Computed values

compound & symmetry & case & functional & result \\
\hline
orthorhombic ordered Hf$_{0.5}$Zr$_{1.5}$Au$_{3}$In$_{3}$ & Fmm2 & V$_{\mathrm{In}}^{×}$ defect (next to 6 Au, 1 Hf, 2 In and 3 Zr), 32-atom host supercell, chemical potentials taken from the elemental phases & PET-OMAD-S (machine-learned potential) & energy of formation 1.50 eV \\
trigonal YAlN$_{2}$ & P3m1 & - & HSEsol & calculated band gap E$_{g}$ 2.88 eV \\
monoclinic ordered Sc$_{0.75}$Al$_{0.25}$N & C2/m & V$_{\mathrm{N}}^{×}$ defect (next to 1 Al and 5 Sc), 32-atom host supercell, chemical potentials taken from the elemental phases & SevenNet-l3i5 (machine-learned potential) & energy of formation 3.50 eV \\
monoclinic SnPtS$_{4}$ & P2/m & freestanding sheet, 1 layer thick & PW91 & CBM depth below vacuum 4.76 eV \\
tetragonal LaPt$_{2}$GeSi & P4/nmm & (100) surface plane, 4.4 Å thick & PBE & average DOS within approximately ±0.2 eV of the Fermi level 0.748 states/eV per atom \\
RuNiAl2 & P4/mmm & (110) surface, 6.3 Å film & vdW-DF-cx & average DOS within approximately ±0.2 eV of the Fermi level 0.485 states/eV per atom \\
tetragonal In$_{2}$AsN & P4/mmm & - & PET-OMAD-S (machine-learned potential) & average volume per atom 18.0 Å³/atom \\
monoclinic ordered SnS$_{0.5}$Se$_{1.5}$ & Pc & Sb$_{\mathrm{Sn}}$ defect (next to 2 S and 4 Se), with 12.5% antimony & LDA & calculated energy gap between occupied and unoccupied states 0.000 eV \\